DFT results

orthorhombic Al3PAs2 (Imm2, orthorhombic) by DFT (LDA) → theoretical smallest direct gap 1.499 eV
tetragonal strontium tungsten oxide, (101) facet, 9.8 Å slab by r²SCAN+SOC → theoretical smallest direct gap 5.206 eV
hexagonal NaSe (disodium diselenide) (P6_3/mmc, hexagonal), (11-20) facet, 11.6 Å slab by DFT (LDA) → theoretical smallest direct gap 0.538 eV
orthorhombic KNa2P (Pmmn, orthorhombic), (010) facet, 6.4 Å slab by HSE12 → theoretical smallest direct gap 1.102 eV